First-principles data

When YAu2Si2 (space group I4/mmm) ((101) top surface, current along [010], single crystal with fully diffuse surfaces) is calculated with r2SCAN + a Boltzmann size-effect model (remark: not checked against measurements; its bulk resistivity comes from a calculation that missed its lab check), the 295 K resistivity of a 5 nm-thick film is 38.4 μΩ-cm, the 295 K resistivity of a 10 nm-thick film is 28.4 μΩ-cm and the 295 K resistivity of a 20 nm-thick film is 23.2 μΩ-cm.
When atomic H adsorbed on Al/Sc-terminated Al3Sc(111) precovered with 13.8 Al per nm² (1.16 nm² cell) is calculated with r2SCAN+rVV10//rev-vdW-DF2 (remark: the same calculation in rev-vdW-DF2 missed its lab check on clean surfaces), the E$_{f}$ [reference species: H$_{2}$(g)] is 0.02 eV and the ΔΔE_ads vs. clean surface (positive = weaker binding) is 0.52 eV.
When bond scission in a free TiCl$_{2}$(NH$_{3}$) molecule to form TiCl$_{2}$ and NH$_{3}$ is calculated with PBE0-D3(BJ)//ωB97X-D3(BJ) (remark: not checked against measurements), the 0 K bond dissociation energy is 1.29 eV.
When a Sb atom occupying a Mo lattice site (Sb$_{\mathrm{Mo}}$) in 2H-MoS$_{2}$ (with the pure elements as reservoirs) is calculated with rev-vdW-DF2 with HSE06 band edges (remark: not checked against measurements), the defect formation energy at mid-gap is 5.07 eV and the q minimizing the formation energy E$_{f}$(q) at E$_{F}$ = E$_{g}$/2 above the VBM is -1 e.